## amorphous InGaZnO4 (cooled at 3 K/ps), O atom (of a hydroxyl; neighbours Zn at 2.07 Å (which has 4 O), In at 2.22 Å (6 O), In at 2.29 Å (6 O); H at 0.975 Å; 0.97 Å from the defect) at interstitial H (charge -1; as a hydroxyl; nearest metals Zn at 2.3 Å, Zn at 2.5 Å, In at 2.6 Å, In at 2.6 Å and Ga at 3.0 Å)
LAK ΔSCF on r2SCAN geometries results
remark: a learned potential made the glass; it may ionize in a larger cell; metals trap two of the electrons, and in HSE06 such forms are almost never as stable as charge +1; without the cell's charged background, about 0.2 eV higher per unit of positive charge
ΔBE(O 1s) relative to the O mean in the defect-free film: 2.07 eV

## amorphous In-Zn mixed oxide with a molar In-to-Zn ratio of 1:1, O atom (of a hydroxyl; neighbours Zn at 2.06 Å (which has 4 O), In at 2.28 Å (6 O), In at 2.29 Å (6 O); H at 0.972 Å; 0.97 Å from the defect) at interstitial H (charge +1; as a hydroxyl; nearest metals Zn at 2.5 Å, In at 2.6 Å, In at 2.6 Å, Zn at 2.6 Å and Zn at 2.9 Å)
LAK ΔSCF on r2SCAN geometries results
remark: a learned potential made the glass; includes a lasting rearrangement of the glass; without the cell's charged background, about 0.2 eV higher per unit of positive charge
ΔBE(O 1s) relative to the O mean in the defect-free film: 1.86 eV

## alpha-quartz SiO2, complex formed by a missing Si atom and As incorporated on the Si sublattice (V_Si–As_Si), charge -3, atom: O with 1 As at 1.61 Å, 1.6 Å from the defect
PBEsol ΔSCF on r2SCAN geometries results
remark: such values missed their lab check; an unsure alignment; less sure, as charge may have moved towards the hole
O 1s XPS chemical shift relative to the defect-free host: -3.70 eV

## clean rutile-TiO2(110) slab, O atom (in ClMoO2; bonded to Mo, and to Ti of the surface) of the adsorbed product of the step MoO2Cl2 → MoO2Cl* + Cl*, areal coverage of 0.87 per square nanometer
HSE06 ΔSCF on r2SCAN+rVV10 geometries results
remark: not checked against measurements; the product may have lower forms
ΔBE(O 1s) vs. O bonded to Mo in MoO2Cl2(g): -2.07 eV

## SiO2/Si(001) interface, O atom (bonded to 2 Si at 1.63 to 1.67 Å with an angle of 135°; 2.4 Å from the defect's centre; 0.4 Å into the Si from the interface) at an O vacancy (charge 0; 1.4 Å into the amorphous SiO2 from the interface) in a stack
PBEsol ΔSCF on HSE06 geometries results
remark: atoms' shifts narrowly missed their lab check; one small model of the interface
ΔBE (O 1s, same atom, with defect minus without): 0.06 eV
initial-state component of the O 1s CLS vs. the same atom in the defect-free cell: 0.19 eV
core-hole screening contribution to the O 1s shift with respect to the same atom in the absence of the defect: -0.13 eV

## amorphous In-Ga oxide (In:Ga = 1:2), O atom (neighbours Ga at 1.81 Å (which has 4 O), Ga at 1.89 Å (6 O), In at 2.03 Å (5 O); 2.52 Å from the defect) at an O vacancy (charge 0; the missing O was bonded to 2 In and 2 Ga; nearest metals Ga at 1.8 Å, In at 1.8 Å, Ga at 2.2 Å, In at 2.8 Å and Ga at 3.5 Å)
HSE06 ΔSCF on r2SCAN geometries results
remark: not checked against measurements; a learned potential made the glass; includes a lasting rearrangement of the glass
ΔBE(O 1s) relative to the O mean in the defect-free film: -0.21 eV

## clean Si-Co-Si trilayer-terminated CoSi2(111), O atom (bonded to 2 Si of the surface) of reacted O3 (split into 2 × O (on Si) and O (on Co and Si)), areal coverage of 0.91 per square nanometer
RPBE ΔSCF on r2SCAN+rVV10 geometries results
remark: not checked against measurements; other products may be lower
O 1s core-level shift (CLS) in binding energy from O bonded to O in the free O3 molecule, after addition of the adsorbate-free work function: -5.63 eV

## HfO2/SiO2 on Si(110), O atom (bonded to 1 Si at 1.62 Å and 1 Hf at 2.03 Å with an angle of 124°; 2.9 Å from the defect's centre; 0.8 Å into the amorphous HfO2 from the SiO2/HfO2 interface nearest the channel's upper face) at an O vacancy (charge 0; 1.6 Å into the amorphous SiO2 from the SiO2/HfO2 interface nearest the channel's upper face) in a stack
PBEsol ΔSCF on HSE06 geometries results
remark: atoms' shifts narrowly missed their lab check; one small model of the interface; includes this model's interface dipole
shift in the oxygen 1s binding energy from its average in the interior of the amorphous SiO2 on the channel's upper face in the structure without the defect: -1.08 eV
initial-state part of the O 1s shift (relative to the mean line inside the amorphous SiO2 on the channel's upper face without the defect): -0.44 eV
final-state (screening) part of the O 1s shift (relative to the mean line inside the amorphous SiO2 on the channel's upper face without the defect): -0.64 eV

## Si2N2O/Si(001) interface, O atom (bonded to 2 Si at 1.58 to 1.60 Å with an angle of 149°; 4.6 Å into the amorphous Si2N2O from the interface) in a stack
PBEsol ΔSCF on HSE06 geometries results
remark: atoms' shifts narrowly missed their lab check; one small model of the interface
ΔBE(O 1s) vs. the amorphous Si2N2O interior mean: -0.07 eV
initial-state O 1s core-level shift with respect to the average line position inside the a-Si2N2O: -0.13 eV
core-hole screening contribution to the O 1s shift with respect to the average line in the interior of the amorphous Si2N2O: 0.06 eV

## amorphous Ga-Zn mixed oxide with a molar Ga-to-Zn ratio of 2:1, O atom (of a hydroxyl; neighbours Ga at 1.89 Å (which has 4 O), Ga at 1.89 Å (4 O); H at 1.048 Å; 1.05 Å from the defect) at interstitial H (charge +1; as a hydroxyl; nearest metals Ga at 2.2 Å, Ga at 2.3 Å, Ga at 2.6 Å, Ga at 2.8 Å and Ga at 3.4 Å)
LAK ΔSCF on r2SCAN geometries results
remark: a learned potential made the glass; without the cell's charged background, about 0.2 eV higher per unit of positive charge
ΔBE(O 1s) relative to the O mean in the defect-free film: 1.04 eV

## Cu2O (space group Pn-3m), complex formed by a missing O atom and Cl incorporated on the O sublattice (V_O–Cl_O), charge +1, atom: O with 4 Cu at 1.83 to 1.85 Å, 3.6 Å from the defect
HSE06 ΔSCF on r2SCAN geometries results
remark: such values missed their lab check
O 1s XPS chemical shift relative to the defect-free host: 0.56 eV

## m-ZrO2, Ir incorporated on the Zr sublattice (Ir_Zr), charge -1, atom: O with 3 Zr at 2.07 to 2.13 Å, 2.9 Å from the defect
PBEsol ΔSCF on r2SCAN geometries results
remark: such values missed their lab check
O 1s core-level shift relative to the same site in the perfect crystal: -0.82 eV
O 1s core-level binding energy shift relative to the average over O sites in the perfect crystal: -0.60 eV

## monoclinic HfO2(001) on amorphous SiO2, O atom (bonded to 4 Hf at 2.11 to 2.52 Å; 2.5 Å from the defect's centre; 2.6 Å into the monoclinic HfO2 from the interface) at an O vacancy (charge 0; 1.5 Å into the monoclinic HfO2 from the interface) in a stack
r2SCAN ΔSCF on HSE06 geometries results
remark: atoms' shifts narrowly missed their lab check; one small model of the interface
ΔBE (O 1s, same atom, with defect minus without): 0.04 eV

## a-In–Ga–Zn–O with cation ratio In:Ga:Zn = 3:1:2, O atom (of a hydroxyl; neighbours Zn at 1.94 Å (which has 4 O), In at 2.13 Å (6 O), In at 2.31 Å (5 O); H at 1.046 Å; 1.05 Å from the defect) at interstitial H (charge +1; as a hydroxyl; nearest metals Zn at 2.3 Å, Zn at 2.4 Å, In at 2.6 Å, In at 2.6 Å and In at 2.8 Å)
LAK ΔSCF on r2SCAN geometries results
remark: a learned potential made the glass; without the cell's charged background, about 0.2 eV higher per unit of positive charge
ΔBE(O 1s) relative to the O mean in the defect-free film: 1.31 eV

## TiN(001)/amorphous HfO2/TiN(001) with an excess of 5.2 O atoms nm⁻², O atom (bonded to 1 Ti at 1.80 Å and 2 Hf at 2.08 to 2.21 Å; bonded to the added Ti; 3.9 Å into the amorphous HfO2 from the electrode's outer plane) at Ti on Hf's site (2.6 Å into the amorphous HfO2 from the electrode's outer plane) in a stack
PBEsol ΔSCF on r2SCAN geometries results
remark: atoms' shifts narrowly missed their lab check; one small model of the interface; the stack has a lower, rebuilt form; the shift's zero is unsure by a few tenths of an eV
ΔBE(O 1s) vs. the defect-free a-HfO2 average at 3–5.5 Å from the metal: -0.36 eV
initial-state contribution to the O 1s core-level shift relative to the average line 3 to 5.5 Å from the metal in defect-free amorphous HfO2: 0.00 eV
final-state contribution to the O 1s core-level shift relative to the average line 3 to 5.5 Å from the metal in defect-free amorphous HfO2: -0.36 eV

## amorphous In-Ga mixed oxide with a molar In-to-Ga ratio of 2:1, O atom (of a hydroxyl; neighbours Ga at 1.94 Å (which has 5 O), In at 2.33 Å (6 O), In at 2.62 Å (4 O); H at 1.012 Å; 1.01 Å from the defect) at interstitial H (charge -1; as a hydroxyl; nearest metals Ga at 2.4 Å, In at 2.5 Å, Ga at 2.6 Å, In at 2.6 Å and In at 2.7 Å)
r2SCAN ΔSCF results
remark: a learned potential made the glass; metals trap two of the electrons, and in HSE06 such forms are almost never as stable as charge +1; without the cell's charged background, about 0.2 eV higher per unit of positive charge
ΔBE(O 1s) relative to the O mean in the defect-free film: 0.48 eV

## amorphous In-Ga-Zn oxide (In:Ga:Zn = 2:1:1), O atom (neighbours Ga at 1.88 Å (which has 4 O), In at 2.12 Å (5 O), In at 2.27 Å (6 O), In at 2.51 Å (5 O); 2.84 Å from the defect) at an O vacancy holding one H (charge +1; as H on metal; the missing O was bonded to 3 In and 1 Ga; nearest metals In at 2.0 Å, Ga at 2.0 Å, In at 2.7 Å, In at 3.3 Å and Ga at 3.6 Å)
HSE06 ΔSCF on r2SCAN geometries results
remark: not checked against measurements; a learned potential made the glass; without the cell's charged background, about 0.2 eV higher per unit of positive charge
ΔBE(O 1s) relative to the O mean in the defect-free film: 0.56 eV

## (111)-oriented TiN with O on every N site of the next growth layer and H attached to one of every three such O atoms, O atom (in CH3O3S, which has no bond to the surface; bonded to S; accepting an H bond from O; one of 3 alike) of reacted MeSO3H (split into CH3O3S (with no bond to the surface) and H (on O)), areal coverage of 1.08 per square nanometer
RPBE ΔSCF on r2SCAN+rVV10 geometries results
remark: not checked against measurements; an idealized termination; other products may be lower; the hole is probably overscreened in this small cell
core-level O 1s binding-energy shift (relative to O bonded to S in gaseous MeSO3H, after adding the adsorbate-free surface's work function): -3.03 eV

## Si, complex formed by O at an interstitial site and a Te substitutional (O_i–Te_Si), charge 0, atom: O with 2 Si at 1.60 to 1.63 Å, part of the defect
r2SCAN ΔSCF results
remark: such values missed their lab check; one k-point can split like atoms by about 0.3 eV; less sure, as charge may have moved towards the hole
O 1s XPS chemical shift vs. interstitial O (q = 0): 0.40 eV
final-state component of the O 1s CLS (vs. O_i with q = 0): -0.03 eV

## a-HfO2 on a-In3GaZn2O8, O atom (bonded to 1 Ga at 1.90 Å, 1 Hf at 2.11 Å and 2 In at 2.22 to 2.29 Å; 2.4 Å from the defect's centre; 1.2 Å into the amorphous In3GaZn2O8 from the interface) at an O vacancy (charge 0; 1.6 Å into the amorphous In3GaZn2O8 from the interface) in a stack
r2SCAN ΔSCF on HSE06 geometries results
remark: atoms' shifts narrowly missed their lab check; one small model of the interface
ΔBE (O 1s, same atom, with defect minus without): 0.24 eV

## amorphous In-Zn mixed oxide with a molar In-to-Zn ratio of 5:1, O atom (neighbours Zn at 2.01 Å (which has 5 O), In at 2.17 Å (5 O), In at 2.23 Å (6 O), In at 2.31 Å (6 O); 3.99 Å from the defect) at interstitial H (charge -1; as H on metal; nearest metals In at 2.0 Å, In at 2.0 Å, In at 2.7 Å, In at 3.1 Å and In at 3.2 Å)
r2SCAN ΔSCF results
remark: not checked against measurements; a learned potential made the glass; usually not the lowest form at this charge; includes a lasting rearrangement of the glass; without the cell's charged background, about 0.2 eV higher per unit of positive charge
ΔBE(O 1s) relative to the O mean in the defect-free film: -0.48 eV

## amorphous HfO2 on monolayer MoS2, O atom (bonded to 4 Hf at 2.12 to 2.43 Å; 3.1 Å into the amorphous HfO2 from the interface) in a stack
r2SCAN ΔSCF on HSE06+D3(BJ) geometries results
remark: atoms' shifts narrowly missed their lab check; one small model of the interface
ΔBE(O 1s) vs. the amorphous HfO2 interior mean: 0.01 eV

## a-In–Ga–Zn–O with cation ratio In:Ga:Zn = 2:1:3, O atom (neighbours Ga at 1.90 Å (which has 5 O), In at 2.04 Å (5 O), In at 2.15 Å (6 O), Zn at 2.36 Å (4 O); 2.34 Å from the defect) at interstitial H (charge -1; as H on metal; nearest metals Zn at 1.6 Å, Zn at 1.7 Å, In at 2.9 Å, In at 3.1 Å and Zn at 3.3 Å)
r2SCAN ΔSCF results
remark: not checked against measurements; a learned potential made the glass; usually not the lowest form at this charge; without the cell's charged background, about 0.2 eV higher per unit of positive charge
ΔBE(O 1s) relative to the O mean in the defect-free film: -0.11 eV

## Si2N2O (space group Cmc2_1), complex formed by antisite O on the N sublattice and F incorporated on the O sublattice (O_N–F_O), charge 0, atom: O with 2 Si at 1.65 to 1.66 Å, part of the defect
HSE06 ΔSCF on r2SCAN geometries results
remark: such values missed their lab check
O 1s XPS chemical shift relative to the defect-free host: 0.54 eV